Q: What does HSE06 give for interstitial oxygen near the interface between amorphous Al2O3 and the underlying amorphous InGaZn4O7 (amorphous Al2O3 layer, 0.1 Å away from interface 1, bonded to 2 oxygen when the charge is +2, and to 2 aluminum and 3 zinc when it is -2) (remark: one site in one model; a metastable level; the defect moves or rebonds away from this site; not converged with the cell's size; its depth differs with its charge; this method missed its lab check)?
A: The transition level above valence band of amorphous InGaZn4O7 (+2/-1) is 1.21 eV.

Task: estimate the ωB97M-V/SMD//B3LYP-D4 result for F⁻-induced Al–N bond scission in the AlN model cluster AlCl2(H2O)-NHAl(OH)2(H2O) in water (3 extra explicit H2O, [etchant] = 1 M, incoming ligand coordinates to the metal first) (remark: this method missed its lab check; includes the metal's uptake of water; the metal may hold too few waters; forms with a further bridge, which can be much lower, were left out).
Answer: electronic energy of the reactant complex relative to the separated reactants -114.4 kJ/mol, electronic energy of the first transition state relative to the separated reactants (Al-F forms and 2 H transfers) -62.7 kJ/mol, electronic energy of the intermediate relative to the separated reactants (with the bond whole and a new group other than water on the metal) -140.4 kJ/mol, electronic energy of the second transition state relative to the separated reactants (Al-N breaks) -67.8 kJ/mol and electronic energy of the product complex relative to the separated reactants -153.2 kJ/mol

Task: estimate the PBEsol with a finer k-mesh on r²SCAN+rVV10 geometries result for the WN/o-HfO2/WN stack in short circuit ((001)-oriented Pca2_1 film, N-terminated (0001) electrodes) (single-domain film of 8 cation layers, sharp interfaces, WN (NiAs structure) strained to the film lattice, P relative to cubic fluorite) (remark: the same calculation in HSE06 missed its lab check; the electrode is strained by up to 6.7%; an electrode reconstructed).
Answer: electron barrier (interface that the polarization points away from) 1.49 eV and hole barrier (interface that the polarization points toward) 0.06 eV

Q: What does a mean-field microkinetic model on optB88-vdW//rev-vdW-DF2 (worse than guessing on published processes) give for the thermal ALD recipe for Rh on Rh(111) (Rh(Me-amd)(CO)2 pulse, purge, O3 pulse, purge) (doses: 10 Pa for 2 s then 100 Pa for 10 s, with 5 s purges, Me-amd: N,N'-dimethylacetamidinate) (remark: this model missed its lab check; the model has no sink for the precursor's carbon, so any that stays limits growth; no growth of Rh, with solid RhO2 favoured; that may be false, as this functional puts deposition too far uphill)?
A: The net Rh growth per cycle (100 °C) is 0.0094 atoms/nm².

Q: What does HSE06 at r²SCAN's lattice give for a P–Y defect pair (P_Si–Y_Zr) in zirconium(IV) silicate (I41/amd) (defect charge 0, point group C2v)?
A: The mean distance from P to 4 O neighbours (for the defect's P) is 1.536 Å.

Task: estimate the LAK on r²SCAN geometries result for a Ga atom (bonded to 4 O; 2.90 Å from the defect) at interstitial H (charge +1; as a hydroxyl; nearest metals Ga at 2.4 Å, Ga at 2.4 Å, Ga at 2.6 Å, Ga at 2.9 Å and Ga at 2.9 Å) in amorphous ternary oxide containing gallium and zinc in a mole ratio of 2 to 1 (remark: such values missed their lab check; a learned potential made the glass; includes a lasting rearrangement of the glass).
Answer: quadrupole coupling C_Q of ⁷¹Ga 20.0 MHz

Task: estimate the RPBE on r²SCAN geometries result for Zn diffusing by the vacancy mechanism in molybdenum monophosphide (P-6m2) (substituting for Mo, as a complex with a vacant Mo site) (remark: not checked against measurements; a structure wasn't relaxed in its final electronic state; a saddle isn't fully relaxed; activation energies built on it missed their lab check).
Answer: migration barrier (within the (001) plane) 3.66 eV, upper bound on the migration barrier (in all three dimensions) 5.16 eV and top of the highest hop in which the guest moves (above the lowest guest-vacancy pair) 3.66 eV

Task: estimate the harmonic transition-state theory on optB88-vdW//rev-vdW-DF2 result for the reaction Co(cyclo[C(CHCH3)CHCHCHCH])(EtCp)* → Co(EtCp)* + cyclo[C(CHCH3)CHCHCHCH]* on Al/Co-terminated CoAl(110) (remark: the same calculation in rev-vdW-DF2 missed its lab check on barriers; no saddle, as the path falls straight to the products).
Answer: log10 of the forward rate constant in s⁻¹ (200 °C) 12.0, log10 of the forward rate constant in s⁻¹ (300 °C) 12.2, log10 of the forward rate constant in s⁻¹ (400 °C) 12.4 and log10 of the backward rate constant in s⁻¹ (300 °C, per site at unit coverages) 0.5

Task: estimate the r2SCAN result for Sc replacing Mo in molybdenum hemicarbide (Pbcn).
Answer: Bader charge of Sc 1.54 e, magnetic moment of Sc 0 μB, relaxation volume 3.4 Å³ and shortest Sc-C distance 2.18 Å

Q: What does transition-state theory on RPBE//r²SCAN+rVV10 give for the etch step (*O)2Si(OH)2 + HF(g) + MeOH(g) → (*O)2SiF(OH) + CH3OH(g) + H2O(g) (HF replacing OH, with MeOH as the proton's relay) on α-quartz SiO2(0001) with 9.7 geminal silanols per nm² (1.44 nm² cell) (remark: r2SCAN+rVV10 missed its lab check on barriers)?
A: The log10 of the rate constant of crossing the barrier in s⁻¹ (from the adsorbed state, 25 °C) is -6.5, the log10 of the rate constant of crossing the barrier in s⁻¹ (from the adsorbed state, 250 °C) is 1.6 and the log10 of the rate constant of crossing the barrier in s⁻¹ (from the adsorbed state, 600 °C) is 5.9.

Q: What does HSE06 on r²SCAN geometries give for an O atom (bonded to 3 Ga; 3.33 Å from the defect) at an O vacancy (charge 0; the missing O was bonded to 1 In, 1 Ga and 1 Zn; nearest metals In at 2.3 Å, Zn at 2.3 Å, Ga at 2.6 Å, Ga at 2.6 Å and Zn at 3.2 Å) in amorphous In-Ga-Zn oxide (In:Ga:Zn = 1:4:1) (remark: such values missed their lab check; a learned potential made the glass; it may ionize in a larger cell; includes a lasting rearrangement of the glass)?
A: The quadrupole coupling C_Q of ¹⁷O is 3.78 MHz.

Task: estimate the r²SCAN+rVV10 result for a surface N atom (bonded to 5 Ti, and to Ti of the adsorbate; 0.1 Å above the adsorbate-free surface's top heavy atom) beside the adsorbed product of the step TiCl4 → TiCl3* + Cl* on bare (100) face of TiN (coverage 0.86 × 10¹⁴ cm⁻²) (remark: not fully relaxed in its magnetic state; the product may have lower forms).
Answer: shortest bond length N-Ti 2.07 Å, longest bond length N-Ti 2.22 Å and bond length N-Ti (to the adsorbate) 1.96 Å

Task: estimate the DD-PBE0 on HSE06 geometries result for B on Mg's site next to Ti on Mg's site in MgO (Fm-3m) (charge +2, spin 1/2, about C1 symmetry, nucleus: O with 1 Ti at 1.97 Å and 4 Mg at 2.03 to 2.12 Å, 1.97 Å from the atom with the most spin).
Answer: isotropic ¹⁷O hyperfine coupling a 3.24 MHz, axial ¹⁷O hyperfine coupling b (A∥ = a + 2b) -0.91 MHz, quadrupole coupling eQVzz/h of ¹⁷O 1.10 MHz and net spin on the atom (in its Voronoi cell) 0.000 electrons

Task: estimate the r²SCAN+rVV10 result for the etch step (*Ge)GeF3 → *GeF + GeF2(g) (GeF2 leaving) on Ge(111) with a monolayer of H (one on each outermost Ge atom) (simulation box with 1.25 nm² in-plane area).
Answer: zero-point correction to the activation barrier -0.03 eV and zero-point correction to the reaction energy (to the separated products) -0.05 eV

Task: estimate the PBEsol on r²SCAN geometries result for Ca diffusing by the vacancy mechanism in niobium trialuminide (I4/mmm) (substituting for Al, as a complex with a vacant Al site) (remark: the same calculation in r2SCAN missed its lab check).
Answer: activation energy of diffusion at a fixed vacancy concentration 1.34 eV

Q: What does ωB97M-V//ωB97X-D3(BJ) give for AlH(CH3)2 + GeH4 → AlH2(CH3) + GeH3CH3 (gas-phase ligand exchange)?
A: The Eckart tunneling factor at the highest transition state (100 °C) is 1.1, the Eckart tunneling factor at the highest transition state (200 °C) is 1.1, the Eckart tunneling factor at the highest transition state (300 °C) is 1 and the Eckart tunneling factor at the highest transition state (400 °C) is 1.